First-principles data

[PBEsol on r2SCAN+rVV10 geometries] freestanding ZrO2 membrane with (001) faces and 6 cation layers, derived from the tetragonal P42/nmc polymorph, indexed on a 3.6 × 3.6 × 5.2 Å cell, with 2 × (O replaced by NH) on each face per 26 Å² cell (remark: not checked against measurements): surface energy (mean of both faces, relative to the crystal and free NH3 and H2O at 0 K) = 2.63 J/m2, energy relative to the bulk monoclinic (P21/c) phase and free NH3 and H2O at 0 K = 786.8 meV per cation, energy of the crystal that it was cut from relative to the bulk monoclinic (P21/c) phase = 78.7 meV per cation, energy change from the bare film (per O replaced by NH, taking up NH3 and giving off H2O, negative if favorable) = 1.032 eV
[PBEsol on r2SCAN+rVV10 geometries] slab model of the orthorhombic Pca21 HfO2 (111) surface (free-standing, 4 cation layers), polar axis c, with 1 × (OH⁻ added on the positive face and H⁺ added on the negative face) per 45 Å² cell (remark: not checked against measurements): surface energy (mean of both faces, relative to the crystal and free H2O at 0 K) = 1.00 J/m2, energy relative to the bulk monoclinic (P21/c) phase and free H2O at 0 K = 409.9 meV per cation, energy of the crystal that it was cut from relative to the bulk monoclinic (P21/c) phase = 60.0 meV per cation, energy change from the bare film (per pair of charges put on the faces, taking up H2O, negative if favorable) = -2.172 eV
[r2SCAN+rVV10] a free-standing (111) film of 5 cation layers cut from polar orthorhombic (Pca21) Hf0.5Zr0.5O2, polar axis c, Hf and Zr in alternate planes, with 1 × (O replaced by N on the positive face and O replaced by F on the negative face) per 45 Å² cell (remark: not checked against measurements): surface energy (mean of both faces, relative to the crystal and free HF and NH3 and H2O at 0 K) = 1.68 J/m2, energy relative to the bulk monoclinic (P21/c) phase and free HF and NH3 and H2O at 0 K = 514.7 meV per cation, energy of the crystal that it was cut from relative to the bulk monoclinic (P21/c) phase = 38.7 meV per cation, energy change from the bare film (per pair of charges put on the faces, taking up HF and NH3 and giving off H2O, negative if favorable) = 0.101 eV, vacuum level at the polarization's positive face minus that at its negative face = -0.26 eV, change in ionisation energy from the bare film (from the bulk band edge, mean of both faces) = -0.28 eV
[LDA on r2SCAN+rVV10 geometries] isolated slab of 6 cation layers cleaved from bulk rutile TiO2 (P42/mnm) along the (101) plane, 2×1 cell, with 1 NH3 taken up on each face per 50 Å² cell (remark: not checked against measurements): surface energy (mean of both faces, relative to the crystal and free NH3 at 0 K) = 0.81 J/m2, energy change from the bare film (per NH3 taken up, negative if favorable) = -1.718 eV
[r2SCAN on r2SCAN+rVV10 geometries] a free-standing (110) film of 6 cation layers cut from rock salt (Fm-3m) AlN, bare (remark: not checked against measurements): surface energy (mean of both faces) = 3.52 J/m2, energy relative to the bulk wurtzite (P63mc) phase = 1172.6 meV per cation, energy of the crystal that it was cut from relative to the bulk wurtzite (P63mc) phase = 331.0 meV per cation, magnitude of the difference between its faces' vacuum levels = 0.01 eV